First-principles data

With PBEsol on HSE06 geometries, we obtain for an arsenic–tin defect pair (As$_{\mathrm{Ga}}$–Sn$_{\mathrm{Ga}}$) in zincblende gallium arsenide (charge 0, spin 1/2, about Cs symmetry, nucleus: As with 3 Ga at 2.44 to 2.45 Å and 1 As at 2.51 Å, 2.51 Å from the atom with the most spin) (remark: the isotropic part lacks core polarization; in a test radical the isotropic part was over 25% off the all-electron value) an isotropic hyperfine coupling to arsenic-75 of 62.8 MHz and a ⁷⁵As anisotropic hyperfine constant b (A∥ = a + 2b) of 22.6 MHz.